crystal & symmetry & functional & remark & ω$_{max}$(Γ) [cm-1] \\
\hline
Pb$_2$HfTiO$_6$ & P4/mmm & MACE-MPA-0 (machine-learned potential) & without LO-TO splitting & 718 \\